At the HSE12s level, NbS4Ta (P-3m1) ((0001) plane strained biaxially by -1%) shows an electronic DOS in a window of about ±0.4 eV centered on the Fermi energy of 0.576 states/eV per atom.

According to r²SCAN, Ga3Y (Pm-3m) has an electronic DOS in a window of about ±0.4 eV centered on the Fermi energy of 0.383 states/eV per atom and a highest phonon frequency at q = 0 for the cell used in the calculation of 219.4 cm-1.

According to LDA, La2NiSb (Pnma) has an electronic DOS in a window of about ±0.4 eV centered on the Fermi energy of 0.834 states/eV per atom.

At the SOGGA11 level, Hf3N6RuZr2 (P3m1) shows an electronic DOS in a window of about ±0.4 eV centered on the Fermi energy of 0.351 states/eV per atom.

According to GGA-PBEsol, Pt2S3Te (P-1) (pressure: 0.5 GPa) has an electronic DOS in a window of about ±0.4 eV centered on the Fermi energy of 0.249 states/eV per atom.

According to BEEF-vdW, MoSe8Sn2W (P3m1) ([0001]–[1-100] shear strain: +2.25%) has an electronic DOS in a window of about ±0.4 eV centered on the Fermi energy of 0.278 states/eV per atom.

According to GGA-PBEsol, AuCu5Sn6 (C2/m) (+2.25% shear strain between [001] and [010]) has an electronic DOS in a window of about ±0.4 eV centered on the Fermi energy of 0.356 states/eV per atom and a σ_shear of 0.486 GPa.

At the SG4 level, Co6Ga4LiZn (I4/mmm) ((100) in-plane biaxial strain of +1%, no out-of-plane cell relaxation) shows an electronic DOS in a window of about ±0.4 eV centered on the Fermi energy of 0.931 states/eV per atom.

At the vdW-DF2 level, D8m pentamolybdenum trisilicide (pressure: 6 GPa) shows an electronic DOS in a window of about ±0.4 eV centered on the Fermi energy of 0.647 states/eV per atom.

According to r²SCAN, MnNi12Ag3 (P4/mmm) has an electronic DOS in a window of about ±0.4 eV centered on the Fermi energy of 0.994 states/eV per atom, a spin polarization near the Fermi level of -63.75 % and a largest local spin magnetic moment μ_spin of 3.550 Bohr magnetons.

At the r²SCAN level, CrIn2S2Se2 (Imma) (spin-polarized, FM) shows an electronic DOS in a window of about ±0.4 eV centered on the Fermi energy of 0.289 states/eV per atom, a spin polarization near the Fermi level of 36.55 % and a largest local spin magnetic moment μ_spin of 3.380 Bohr magnetons.

According to r²SCAN, ZrTiSi4 (P-1) has an electronic DOS in a window of about ±0.4 eV centered on the Fermi energy of 0.268 states/eV per atom.

At the optB88-vdW level, Al6NiPtTi4 (Imm2) shows an electronic DOS in a window of about ±0.4 eV centered on the Fermi energy of 0.722 states/eV per atom.

According to GGA-PBEsol, C2MnY (Cmcm) (parallel spin configuration) has an electronic DOS in a window of about ±0.4 eV centered on the Fermi energy of 0.438 states/eV per atom, a spin polarization near the Fermi level of -8.69 % and a largest local spin magnetic moment μ_spin of 1.485 Bohr magnetons.

According to BEEF-vdW, HfN4Ti3V8 (I4mm) has an electronic DOS in a window of about ±0.4 eV centered on the Fermi energy of 0.858 states/eV per atom.

At the GGA-PBEsol level, In4SSe (R-3m) (pressure: 4 GPa) shows an electronic DOS in a window of about ±0.4 eV centered on the Fermi energy of 0.369 states/eV per atom.